{"compound": "hexagonal MgIrGa", "space_group": "P-6m2, #187", "method": "r2SCAN meta-GGA", "quadrupole coupling size (Ir) [MHz]": 194, "highest NQR line (Ir) [MHz]": 97.0}